DFT results

formula  space group  system  theory  WF [eV]  experimental value
IrCo2Al  Immm  (010) surface, 8.2 Å film  PBEsol  4.88  -
MoReS4  Cm, #8  2D slab, number of layers: 2  LDA  4.68  -
Co2Si2Zr  I4/mmm, #139  (100)-oriented surface, 7.4 Å thick layer  PBEsol  4.59  -
NTa  P-62m, #189  (10-10)-oriented surface, 12.0 Å thick layer  PBE  3.98  NTa (phase not stated): work function 4.3 eV (film, approximate, gate metal)